Simulation summary

Crystal	Space group	Case	Functional	Remark	Magnetic moment [μB per atom]
tetragonal C1 Hf1 N3 V3	I4mm	on the lattice of Ti3HfCN3	DFT-r2SCAN	-	0.52
rhombohedral Ba2 La1 O6 Ru1	R3̄	+1% uniaxial strain along [0001]	r2SCAN+SOC	not the ground state	0.30